Calculated properties

formula	symmetry	functional	remark	result	measured
Ca3Cd(O2)4	P2	HSE	-	theoretical E_g^dir 4.48 eV; theoretical SOC-corrected band gap 4.38 eV	-
chalcopyrite-type ZnSiP2	-	HSE	-	theoretical E_g^dir 1.98 eV	smallest direct gap 2.96 eV (300 K, electroreflectance)
TiHgO3	R-3c, No. 167	HSE	-	theoretical E_g^dir 2.79 eV	-
CaNaSbO4	P2_1/c, No. 14	HSE	-	theoretical E_g^dir 4.68 eV; theoretical SOC-corrected band gap 4.60 eV	-
SnAl3ZnP5	P1, No. 1	HSE	-	theoretical E_g^dir 2.61 eV; theoretical SOC-corrected band gap 2.14 eV	-
W2IrAlY2O12	P2_1, No. 4	HSE	-	theoretical E_g^dir 2.51 eV	-
Al2AuCuO4	P-6m2, No. 187	HSE	-	theoretical E_g^dir 2.83 eV; theoretical SOC-corrected band gap 2.12 eV	-
Cr4Rb2O7	P2_1/m, No. 11	HSE	-	theoretical E_g^dir 4.18 eV	-
LiRbO	P6_3/mmc, No. 194	HSE	-	theoretical E_g^dir 3.84 eV; theoretical SOC-corrected band gap 3.83 eV; calculated density 3.92 g/cm3; energy relative to competing phases 130 meV/atom	-
ZnMg2O3	P4/mmm, No. 123	HSE	-	theoretical E_g^dir 4.53 eV; calculated density 4.75 g/cm3; energy relative to competing phases 42 meV/atom	-
ZrHf2O6	P4_2/mnm, No. 136	HSE	-	theoretical E_g^dir 5.47 eV	-
LuRhO3	Pnma	HSE	-	theoretical E_g^dir 2.79 eV	band gap 2.2 eV (perovskite, approximate)
ReDyNa2O6	P2_1/c, No. 14	PBE0	4f levels left out	theoretical E_g^dir 3.98 eV	-
C3H6B5P5O20	P2_1, No. 4	HSEsol	-	theoretical E_g^dir 6.80 eV; calculated density 2.49 g/cm3; energy relative to competing phases 35 meV/atom	-
Bi3Ge5BPoO18	P1, No. 1	r2SCANh	-	theoretical E_g^dir 4.08 eV; calculated density 6.33 g/cm3; energy relative to competing phases 50 meV/atom	-
Sr2BaSiO5	I4/mcm, No. 140	HSE	-	theoretical E_g^dir 5.43 eV	-
MoCa2TeO8	P2, No. 3	r²SCAN	-	theoretical E_g^dir 2.72 eV	-
Nb2O5	P21/c	HSE	-	theoretical E_g^dir 3.29 eV; theoretical SOC-corrected band gap 3.28 eV	Nb2O5 (amorphous): band gap 3.4 eV; Nb2O5 (orthorhombic, Pbam): band gap 3.5 eV
Zr2ZnLi2N4	Pm, No. 6	HSE	-	theoretical E_g^dir 2.88 eV; calculated density 5.32 g/cm3	-
TlSbO2	C2/c, No. 15	HSE	-	theoretical E_g^dir 2.91 eV; theoretical SOC-corrected band gap 1.73 eV	-
CdF2·2H2O	I-4m2	HSE	-	theoretical E_g^dir 6.21 eV	-
Ge2MoN4	P-6m2	r2SCANh	-	theoretical E_g^dir 2.05 eV; theoretical SOC-corrected band gap 1.26 eV; calculated density 6.13 g/cm3; energy relative to competing phases -46 meV/atom	-
Ni4Ta2O9	P-3c1	r2SCAN+U	-	theoretical E_g^dir 3.67 eV	-
hexagonal La2O2S	P-3m1, No. 164	HSE	-	theoretical E_g^dir 4.45 eV	-